formula  system  functional  remark  switching barrier [meV per formula unit]
polar orthorhombic (Pca21) ZrO2 with In on 6.25% of the cation sites and compensating vacancies on 1.56% of the O sites  (001) film at +2% biaxial strain, one quasi-random Zr30In2O63 cell, uniform polarization reversal through the tetragonal structure  HSE06 on r2SCAN+rVV10 geometries  not checked against measurements; the path passes a structure below both polar states; the tetragonal structure is no minimum here, so the path may pass by others  30.8